Simulation summary

When AlP (P4_2/mnm) (biaxial ε∥ = +3%, (100) plane) is calculated with r²SCAN+D3(BJ)-ATM, the cell volume per atom is 21.8 Å³ per atom. We ran SevenNet-0 (machine-learned potential) on Cu6Ag2Ge (Imm2) and found that its cell volume per atom is 13.8 Å³ per atom. When ordered In0.25Ga0.75Sb (R3m) is calculated with PET-OMat-S (machine-learned potential), the cell volume per atom is 31.7 Å³ per atom. We ran r²SCAN+D3(BJ) on ordered Sr2Si0.5Ge0.5O4 (F222) and found that its cell volume per atom is 15.4 Å³ per atom.